Simulation summary

r2SCAN gives Ag₂CuPO₄ (P1) a static εr of 10. r²SCAN and r²SCAN+rVV10 predicts that Rb₂Pd₃Se₄ (Fddd) has a static εr of 10. r²SCAN and r²SCAN+rVV10 gives InPSe₂S₂ (C2) a static εr of 9. r2SCAN gives Li₁₄P₂O₃N₆ (P-3) a static εr of 8. r²SCAN and r²SCAN+rVV10 predicts that W₃MoSe₂S₆ (P3m1) has a static εr of 11. r2SCAN predicts that HP-Bi₂O₃ has a static εr of 39. In experiments on Bi2O3 (P21/c), the static permittivity is 18.2 (298 K, at 2 MHz). r2SCAN gives bertrandite (Be₄Si₂O₇(OH)₂) a static εr of 5. r2SCAN gives GaSnIrS₂ (Cm) a static εr of 16. r²SCAN and r²SCAN+rVV10 gives SrLa₂Se₄ (I-42d) a static εr of 19. r²SCAN+rVV10 and HSE06 gives PdN₂F₃ (C2/m) a static εr of 4. r²SCAN+U and HSE06 predicts that MnSn(PO₄)₂ (P2₁/m) has a static εr of 7. r²SCAN and r²SCAN+rVV10 gives BaAg₂SiSe₃S (P1) a static εr of 12. r2SCAN gives Pr₄O₄Se₃ (Amm2) a static εr of 21. r²SCAN and HSE06 gives Gd₃MnAlS₇ (P6₃) a static εr of 16. r2SCAN predicts that SrZnSn(PO₄)₂ (P-1) has a static εr of 9. r2SCAN gives SrPdWO₆ (P312) a static εr of 15. r²SCAN+U and HSE06 gives Rb2Co(H2P2O7)2·2H2O (P-1) a static εr of 5. r²SCAN and r²SCAN+rVV10 predicts that C14H8Ag2N8 (P-1) has a static εr of 5. r2SCAN predicts that minium (Pb₃O₄) has a static εr of 16. In the lab, it shows a static permittivity of 17.8. r2SCAN predicts that Hf₂ZrNi₄Sb₄ (I-42m) has a static εr of 21. r2SCAN gives anatase TiO₂ a static εr of 47. In experiments on it, the static permittivity is 31 (anatase, average over directions). r2SCAN gives ScVO₄ (P2/c) a static εr of 61. r2SCAN predicts that MgZn₄O₅ (P3m1) has a static εr of 8. r2SCAN gives ZrIrBi (F-43m) a static εr of 25. r2SCAN gives LuInO₃ (P6₃cm) a static εr of 13. r2SCAN predicts that La2Zn2O5 (Pnma) has a static εr of 24. PBEsol+U predicts that double perovskite Ca₃OsO₆ has a static εr of 26. r²SCAN and r²SCAN+rVV10 gives In₂TeS₅ (P1) a static εr of 17. r2SCAN predicts that PbSeO4 (P21/c) has a static εr of 22. r2SCAN predicts that La₅O₂NS₄ (C2/m) has a static εr of 20. r²SCAN+U and HSE06 gives Sc₄V₂O₉ (P-3c1) a static εr of 25. r²SCAN and r²SCAN+rVV10 predicts that As2SeS2 (P21/c) has a static εr of 12.